DFT results

compound; symmetry; method; density [g/cm³]; decomposition energy (negative if stable) [meV atom⁻¹]; cohesive energy of the solid [eV per atom]; density of states at the Fermi energy [per eV per atom]
tetragonal Gd2Hg; #139; r2SCAN; 9.98; -51; 3.25; 0.59